Computed values

Within DFT (r2SCAN), Fe2Pd8Cu (space group C2/m) is found to have a plasma frequency of 4.25 eV, a rms Fermi velocity of 3.99 ×10⁵ m/s, a resistivity times mean free path of 15.6 ×10⁻¹⁶ Ω m², a lowest plasma frequency of 3.91 eV, a highest plasma frequency of 4.77 eV and a resistivity times mean free path along best axis of 13.8 ×10⁻¹⁶ Ω m².

Within DFT (r2SCAN), monoclinic ZrCr5P3 (space group P2_1/m) is found to have a plasma frequency of 1.47 eV, a rms Fermi velocity of 1.59 ×10⁵ m/s, a resistivity times mean free path of 40.2 ×10⁻¹⁶ Ω m², a lowest plasma frequency of 0.81 eV, a highest plasma frequency of 1.81 eV and a resistivity times mean free path along best axis of 27.0 ×10⁻¹⁶ Ω m².

Within DFT (r2SCAN), cubic Sr3Ir4Ga4 (space group I-43m) is found to have a plasma frequency of 2.37 eV, a rms Fermi velocity of 3.09 ×10⁵ m/s and a resistivity times mean free path of 29.4 ×10⁻¹⁶ Ω m².

rhombohedral AgGa6Al12 (space group R-3) was studied in DFT (r2SCAN), where its plasma frequency equals 6.40 eV, its rms Fermi velocity equals 8.59 ×10⁵ m/s, its resistivity times mean free path equals 11.0 ×10⁻¹⁶ Ω m², its lowest plasma frequency equals 6.02 eV, its highest plasma frequency equals 6.58 eV and its resistivity times mean free path along best axis equals 10.5 ×10⁻¹⁶ Ω m².

Within DFT (r2SCAN), hexagonal Sc4InGeC2 (space group P-6m2) is found to have a plasma frequency of 4.40 eV, a rms Fermi velocity of 7.29 ×10⁵ m/s, a resistivity times mean free path of 22.0 ×10⁻¹⁶ Ω m², a lowest plasma frequency of 0.25 eV, a highest plasma frequency of 5.38 eV and a resistivity times mean free path along best axis of 14.7 ×10⁻¹⁶ Ω m².

Within r2SCAN+rVV10, monoclinic TiVSe4 (space group P2/m) is found to have a plasma frequency of 2.05 eV, a rms Fermi velocity of 3.49 ×10⁵ m/s, a resistivity times mean free path of 46.6 ×10⁻¹⁶ Ω m², a lowest plasma frequency of 0.98 eV, a highest plasma frequency of 2.49 eV and a resistivity times mean free path along best axis of 31.9 ×10⁻¹⁶ Ω m².

hexagonal Nb4AuSiC2 (space group P-6m2) was studied in DFT (r2SCAN), where its plasma frequency equals 3.30 eV, its rms Fermi velocity equals 3.65 ×10⁵ m/s, its resistivity times mean free path equals 18.4 ×10⁻¹⁶ Ω m², its lowest plasma frequency equals 2.74 eV, its highest plasma frequency equals 3.54 eV and its resistivity times mean free path along best axis equals 16.1 ×10⁻¹⁶ Ω m².

tetragonal TaNi2Ru (space group P4/mmm) was studied in DFT (r2SCAN), where its plasma frequency equals 3.96 eV, its rms Fermi velocity equals 3.42 ×10⁵ m/s, its resistivity times mean free path equals 13.4 ×10⁻¹⁶ Ω m², its lowest plasma frequency equals 3.54 eV, its highest plasma frequency equals 4.69 eV and its resistivity times mean free path along best axis equals 8.71 ×10⁻¹⁶ Ω m².